Calculated properties

B$_2$P$_2$O$_7$F$_2$ (C2) was studied in r2SCAN, of the electrons alone, at long wavelengths, where its linear birefringence equals 0.049 and its index of refraction equals 1.520. Within HSE06, on the structure from r2SCAN+U, of the electrons alone, at long wavelengths, Zr11VO24 (P1) is found to have a linear birefringence of 0.063 and an index of refraction of 2.144. Ti$_2$CaO$_5$ (Pbam) was studied in r2SCANh, of the electrons alone, at long wavelengths, where its linear birefringence equals 0.240 and its index of refraction equals 2.140. LuPr$_2$CsI$_2$O$_{12}$ (R$\bar{3}$) was studied in r2SCAN0, of the electrons alone, at long wavelengths, where its linear birefringence equals 0.148 and its index of refraction equals 1.677. Within HSE06, on the structure from r2SCAN+U, of the electrons alone, at long wavelengths, HfNiO$_3$ (R3c) is found to have a linear birefringence of 0.021 and an index of refraction of 2.070. Within r2SCAN, of the electrons alone, at long wavelengths, K4ZnO3 (Cc) is found to have a linear birefringence of 0.078 and an index of refraction of 1.703. Within r2SCANh, of the electrons alone, at long wavelengths, GaP is found to have a linear birefringence of 0.000 and an index of refraction of 2.981. Experimentally, GaP (F-43m) has a refractive index of 3.3 (at 650 nm). chalcopyrite CaGeN$_2$ was studied in r2SCAN, of the electrons alone, at long wavelengths, where its linear birefringence equals 0.071 and its index of refraction equals 2.281.